* tungsten in place of indium plus added hydrogen close to where amorphous Al2O3 meets the (001) surface of bixbyite-phase In2O3, at a depth of 6.6 Å from interface 1 in bixbyite In2O3: TASK (remark: one site in one model; a metastable level in HSE06; the passivant doesn't stay bonded at the defect; the same calculation in HSE06 missed its lab check) transition level above valence band of bixbyite In2O3 (+2/+1) 1.94 eV